Simulation summary

crystal	system	theory	remark	result
pristine Mo(110)	C atom (in C8H13Pt; bonded to H, 2 C and Pt, and to Mo of the surface) of the adsorbed product of the step Pt(MeCp)Me3 → Pt(MeCp)Me2* + Me*, coverage 0.89 × 10¹⁴ cm⁻²	PBEsol ΔSCF on r2SCAN+rVV10 geometries	not checked against measurements; the product may have lower forms	core-level C 1s binding-energy shift (relative to C bonded to H, 2 C and Pt in gaseous Pt(MeCp)Me3, 1.43, 1.43 and 2.33 Å from its heavy neighbours, after adding the adsorbate-free surface's work function) -0.84 eV
amorphous SiO₂ with 4.1 Si-CH₃ groups/nm²	C atom (in a molecule with no bond to the surface; bonded to 2 H, N and C; one of 4 alike) of intact adsorbed Zr(NEtMe)4, coverage 0.69 × 10¹⁴ cm⁻²	HSE06 ΔSCF on r2SCAN+rVV10 geometries	not checked against measurements; one small patch, and a learned potential made the glass	core-level C 1s binding-energy shift (relative to C bonded to 2 H, N and C in gaseous Zr(NEtMe)4) -0.76 eV
pristine Ru(0001)	C atom (bonded to 3 H and C) of intact adsorbed BuNH2, coverage 0.99 × 10¹⁴ cm⁻²	r2SCAN ΔSCF on r2SCAN+rVV10 geometries	not checked against measurements	core-level C 1s binding-energy shift (relative to C bonded to 3 H and C in gaseous BuNH2, after adding the adsorbate-free surface's work function) -0.93 eV; initial-state part of the C 1s shift (relative to C bonded to 3 H and C in gaseous BuNH2, after adding the adsorbate-free surface's work function) 1.21 eV; final-state (screening) part of the C 1s shift (relative to C bonded to 3 H and C in gaseous BuNH2, after adding the adsorbate-free surface's work function) -2.14 eV
hydroxylated monoclinic HfO2(-111), with 2.3 terminal OH and 2.3 bridging OH per nm²	C atom (bonded to O and 2 C) of intact adsorbed acetylacetone (enol), coverage 0.76 per nm²	r2SCAN ΔSCF on r2SCAN+rVV10 geometries	not checked against measurements; at best metastable, as a reacted form is lower; a bond of the surface opens	C 1s CLS (ref. C in gas-phase acacH, bonded to O and 2 C, heavy-neighbour distances 1.25, 1.43 and 1.50 Å) -1.69 eV; initial-state part of the C 1s shift (relative to C bonded to O and 2 C in gaseous Hacac, 1.25, 1.43 and 1.50 Å from its heavy neighbours) -0.33 eV; final-state (screening) part of the C 1s shift (relative to C bonded to O and 2 C in gaseous Hacac, 1.25, 1.43 and 1.50 Å from its heavy neighbours) -1.36 eV